DFT results

When V₃NbO₁₀ (Amm2, No. 38) is calculated with GGA-PBE (remark: doubtful), the directional harmonic mean hole mass ⟨1/m_h*⟩⁻¹ is 2.013 mₑ.
We ran rev-vdW-DF2 on a sheet of Cu2WS2Se2 (Fmm2) (2 layers) and found that its directional harmonic mean hole mass ⟨1/m_h*⟩⁻¹ is 0.586 mₑ.
When CdTeMoO6 (P-421m) is calculated with rev-vdW-DF2, the directional harmonic mean hole mass ⟨1/m_h*⟩⁻¹ is 1.817 mₑ.
We ran non-SCC DFTB+LJ (tight binding) on rhombohedral boron nitride and found that its directional harmonic mean hole mass ⟨1/m_h*⟩⁻¹ is 0.960 mₑ.